ωB97M-V/SMD//B3LYP-D4 predicts that the first transition state in the aqueous cleavage of the B-O bond of [B(OH)F2-OSiH3]⁻ (a cluster model of borosilicate glass) by acid hydrolysis with H3O⁺ (3 further explicit waters, etchant at 1 mol/L, dissociative path; at this point: B-O breaks) has a B–O(leaving group) Wiberg bond index of 0.20, an intrinsic atomic orbital partial charge on the central boron atom of 1.07 e and an IAO atomic charge on the departing O atom of -0.84 e.

ωB97M-V/SMD//B3LYP-D4 gives the intermediate in the aqueous cleavage of the B-O bond of B(OH)2-OSi(OH)3 (a cluster model of borosilicate glass) by OH⁻ with N(CH3)4⁺ (3 further explicit waters, etchant at 1 mol/L, its parts already together, associative path; at this point: adduct) a B–O(leaving group) Wiberg bond index of 0.77, an intrinsic atomic orbital partial charge on the central boron atom of 0.85 e and an IAO atomic charge on the departing O atom of -0.90 e.

ωB97M-V/SMD//B3LYP-D4 predicts that the second intermediate in the aqueous cleavage of the B-O bond of B(OH)2-OSi(OH)3 (a cluster model of borosilicate glass) by acid hydrolysis with H3O⁺ (3 further explicit waters, etchant at 1 mol/L, associative path; at this point: adduct) has a B–O(leaving group) Wiberg bond index of 0.60, an intrinsic atomic orbital partial charge on the central boron atom of 0.92 e and an IAO atomic charge on the departing O atom of -0.78 e.

ωB97M-V/SMD//B3LYP-D4 predicts that BF<sub>2</sub>-OSi(OH)<sub>3</sub>(aq) (prior to attack on the bond marked by the dash) has a B–O(leaving group) Wiberg bond index of 1.03, an intrinsic atomic orbital partial charge on the central boron atom of 1.18 e, an IAO atomic charge on the departing O atom of -0.87 e, an ε<sub>HOMO</sub> of -11.896 eV and an energy of the lowest unoccupied molecular orbital (which may be diffuse) of 0.485 eV.

ωB97M-V/SMD//B3LYP-D4 gives the intermediate in the aqueous cleavage of the B-O bond of BF2-OSi(OH)3 (a cluster model of borosilicate glass) by HF2⁻ (3 further explicit waters, etchant at 1 mol/L, associative path; at this point: adduct) a B–O(leaving group) Wiberg bond index of 0.78, an intrinsic atomic orbital partial charge on the central boron atom of 1.05 e and an IAO atomic charge on the departing O atom of -0.92 e.

ωB97M-V/SMD//B3LYP-D4 gives the second transition state in the aqueous cleavage of the B-O bond of B(OH)F-OSi(OH)3 (a cluster model of borosilicate glass) by HF with H3O⁺ (3 further explicit waters, etchant at 1 mol/L, its parts already together, associative path; at this point: H transfer) a B–O(leaving group) Wiberg bond index of 0.62, an intrinsic atomic orbital partial charge on the central boron atom of 1.04 e and an IAO atomic charge on the departing O atom of -0.82 e.

ωB97M-V/SMD//B3LYP-D4 gives the first transition state in the aqueous cleavage of the B-O bond of B(OH)2-OSi(OH)3 (a cluster model of borosilicate glass) by acid hydrolysis with H3O⁺ (1 further explicit water, etchant at 1 mol/L, associative path; at this point: B-O forms) a B–O(leaving group) Wiberg bond index of 0.88, an intrinsic atomic orbital partial charge on the central boron atom of 0.95 e, an IAO atomic charge on the departing O atom of -0.88 e and a forming-bond B–O Wiberg index of 0.31.

ωB97M-V/SMD//B3LYP-D4 predicts that the second transition state in the aqueous cleavage of the B-O bond of B(OH)2-OSi(OH)3 (a cluster model of borosilicate glass) by F⁻ (3 further explicit waters, etchant at 1 mol/L, associative path; at this point: B-O breaks) has a B–O(leaving group) Wiberg bond index of 0.17, an intrinsic atomic orbital partial charge on the central boron atom of 0.98 e and an IAO atomic charge on the departing O atom of -1.03 e.

ωB97M-V/SMD//B3LYP-D4 predicts that the first intermediate in the aqueous cleavage of the B-O bond of B(OH)2-OB(OH)2 (a cluster model of B2O3) by acid hydrolysis with H3O⁺ (3 further explicit waters, etchant at 1 mol/L, associative path; at this point: adduct) has a B–O(leaving group) Wiberg bond index of 0.79, an intrinsic atomic orbital partial charge on the central boron atom of 0.92 e and an IAO atomic charge on the departing O atom of -0.75 e.

ωB97M-V/SMD//B3LYP-D4 predicts that the second transition state in the aqueous cleavage of the B-O bond of B(OH)2-OSi(OH)3 (a cluster model of borosilicate glass) by acid hydrolysis with H3O⁺ (1 further explicit water, etchant at 1 mol/L, associative path; at this point: H transfer) has a B–O(leaving group) Wiberg bond index of 0.64, an intrinsic atomic orbital partial charge on the central boron atom of 0.93 e and an IAO atomic charge on the departing O atom of -0.82 e.

ωB97M-V/SMD//B3LYP-D4 predicts that the first transition state in the aqueous cleavage of the B-O bond of B(OH)2-OPO(OH)2 (a cluster model of borophosphosilicate glass) by acid hydrolysis with H3O⁺ (3 further explicit waters, etchant at 1 mol/L, associative path; at this point: B-O forms) has a B–O(leaving group) Wiberg bond index of 0.84, an intrinsic atomic orbital partial charge on the central boron atom of 0.96 e, an IAO atomic charge on the departing O atom of -0.83 e and a forming-bond B–O Wiberg index of 0.22.

ωB97M-V/SMD//B3LYP-D4 gives the second transition state in the aqueous cleavage of the B-O bond of BF2-OSi(OH)3 (a cluster model of borosilicate glass) by HF with H3O⁺ (3 further explicit waters, etchant at 1 mol/L, its parts already together, associative path; at this point: H transfer) a B–O(leaving group) Wiberg bond index of 0.67, an intrinsic atomic orbital partial charge on the central boron atom of 1.08 e and an IAO atomic charge on the departing O atom of -0.83 e.

ωB97M-V/SMD//B3LYP-D4 gives the first intermediate in the aqueous cleavage of the B-O bond of B(OH)F-OSi(OH)3 (a cluster model of borosilicate glass) by HF with H3O⁺ (3 further explicit waters, etchant at 1 mol/L, its parts already together, associative path; at this point: adduct) a B–O(leaving group) Wiberg bond index of 0.79, an intrinsic atomic orbital partial charge on the central boron atom of 1.02 e and an IAO atomic charge on the departing O atom of -0.90 e.

ωB97M-V/SMD//B3LYP-D4 gives the second transition state in the aqueous cleavage of the B-O bond of B(OH)2-OPO(OH)2 (a cluster model of borophosphosilicate glass) by water (3 further explicit waters, in pure water, associative path; at this point: H transfer) a B–O(leaving group) Wiberg bond index of 0.69, an intrinsic atomic orbital partial charge on the central boron atom of 0.91 e and an IAO atomic charge on the departing O atom of -0.88 e.

ωB97M-V/SMD//B3LYP-D4 gives the first transition state in the wet etching of B<sub>2</sub>O<sub>3</sub> by F⁻(aq), modeled as B-O bond breaking in the B(OH)<sub>2</sub>-OB(OH)<sub>2</sub> cluster (3 further explicit waters, etchant at 1 mol/L, associative path; at this point: B-F forms) a B–O(leaving group) Wiberg bond index of 0.84, an intrinsic atomic orbital partial charge on the central boron atom of 0.92 e, an IAO atomic charge on the departing O atom of -0.76 e and a forming-bond B–F Wiberg index of 0.27.

ωB97M-V/SMD//B3LYP-D4 predicts that the intermediate in the aqueous cleavage of the B-O bond of [B(OH)F2-OSiH3]⁻ (a cluster model of borosilicate glass) by HF with H3O⁺ (3 further explicit waters, etchant at 1 mol/L, its parts already together, dissociative path; at this point: with the bond broken and nothing in its place) has a B–O(leaving group) Wiberg bond index of 0.07, an intrinsic atomic orbital partial charge on the central boron atom of 1.12 e and an IAO atomic charge on the departing O atom of -0.88 e.